First-principles data

At the r2SCAN level, an ordered alloy with Se on 1 of 16 Cu sites in Cu [Fm-3m] (neutral Cu15Se cell of symmetry Im-3m, in tension along [110], other stresses relaxed) shows an ε_trans along [001] at ε_axial = +1% of -0.9 %, an ε_trans along [001] at ε_axial = +2.5% of -2.1 %, an ε_trans along [001] at ε_axial = +5% of -4.5 %, an ε_trans along [001] at ε_axial = +6.2% of -5.7 %, an ε_trans along [001] at ε_axial = +7.5% of -7.0 % and an ε_trans along [001] at ε_axial = +8.2% of -7.7 %.
At the PBEsol level, Co [P63/mmc] (in tension along [10-10], other stresses relaxed) (remark: past the first instability in PBEsol) shows an ε_trans along [-12-10] at ε_axial = +27.5% of -3.4 % and an ε_trans along [-12-10] at ε_axial = +30% of -3.2 %.
At the r2SCAN level, Ga1 N1 [F-43m] (in tension along [100], other stresses relaxed) shows an ε_trans (⊥ load, ⊥ [010]) at ε_axial = +1% of -0.3 %, an ε_trans (⊥ load, ⊥ [010]) at ε_axial = +2.5% of -0.8 %, an ε_trans (⊥ load, ⊥ [010]) at ε_axial = +5% of -1.6 %, an ε_trans (⊥ load, ⊥ [010]) at ε_axial = +7.5% of -2.3 %, an ε_trans (⊥ load, ⊥ [010]) at ε_axial = +10% of -3.0 % and an ε_trans (⊥ load, ⊥ [010]) at ε_axial = +12.5% of -3.5 %.
According to r2SCAN, an ordered alloy with Cu on 1 of 16 Mo sites in Mo [Im-3m] (neutral Mo15Cu cell of symmetry Pm-3m, in tension along [100], other stresses relaxed) has an ε_trans along [010] at ε_axial = +1% of -0.3 %, an ε_trans along [010] at ε_axial = +2.5% of -0.7 %, an ε_trans along [010] at ε_axial = +5% of -1.4 %, an ε_trans along [010] at ε_axial = +7.5% of -2.1 %, an ε_trans along [010] at ε_axial = +10% of -2.8 % and an ε_trans along [010] at ε_axial = +11.2% of -3.2 %.
At the r2SCAN level, NiSi2 [Fm-3m] (fluorite-type structure, in tension along [100], other stresses relaxed) shows an ε_trans along [010] at ε_axial = +15% of -4.7 %, an ε_trans along [010] at ε_axial = +17.5% of -5.3 %, an ε_trans along [010] at ε_axial = +20% of -5.9 %, an ε_trans along [010] at ε_axial = +22.5% of -6.4 %, an ε_trans along [010] at ε_axial = +25% of -6.9 % and an ε_trans along [010] at ε_axial = +27.5% of -7.4 %.
According to r2SCAN, Rh [Fm-3m] (in tension along [221], other stresses relaxed) (remark: past the first instability in r2SCAN) has an ε_trans (⊥ load, ⊥ [1-10]) at ε_axial = +8.8% of -3.1 %, an ε_trans (⊥ load, ⊥ [1-10]) at ε_axial = +10% of -3.7 %, an ε_trans (⊥ load, ⊥ [1-10]) at ε_axial = +11.2% of -4.4 % and an ε_trans (⊥ load, ⊥ [1-10]) at ε_axial = +12.5% of -5.3 %.
At the r2SCAN level, Al3 Ni1 [Pnma] (cementite-type structure, axes c < a < b, in tension along [001], other stresses relaxed) shows an ε_trans along [100] at ε_axial = +13.8% of -3.5 %, an ε_trans along [100] at ε_axial = +15% of -3.9 %, an ε_trans along [100] at ε_axial = +16.2% of -4.4 % and an ε_trans along [100] at ε_axial = +17.5% of -4.8 %.
According to r2SCAN, Al1 As1 [F-43m] (in tension along [221], other stresses relaxed) has an ε_trans along [1-10] at ε_axial = +15% of -0.4 %, an ε_trans along [1-10] at ε_axial = +17.5% of -0.4 %, an ε_trans along [1-10] at ε_axial = +20% of -0.3 % and an ε_trans along [1-10] at ε_axial = +22.5% of -0.3 %.